{"compound": "Fm-3m NiSi2(110) on Ama2 Sr2GeSe4(010), fit 2", "method": "r²SCAN+rVV10", "remark": "this method failed a lab check: work of separation", "work of separation [J/m2]": 0.616}
{"compound": "ZrIr3(100) (Pm-3m) grown on Nb2C(011) (Pnma)", "method": "r²SCAN+rVV10", "work of separation [J/m2]": 4.68, "minimum interfacial distance [Å]": 2.05, "Φ(ZrIr3) − Φ(Nb2C) [eV]": 1.28}
{"compound": "IrRu/a-ZrO2 interface", "method": "DFT (r2SCAN)", "remark": "a learned potential made the glass", "vacuum work function of the electrode cleaved from the insulator [eV]": 4.70, "ideal work of separation with unrelaxed surfaces [J/m2]": 2.23}
{"compound": "Ta2Ni9Be", "space_group": "P4/mmm", "system": "partner: MgO(001), face: (0 0 1)", "method": "DFT (r2SCAN)", "work of adhesion to MgO(001) (r2SCAN) [J/m2]": 1.02}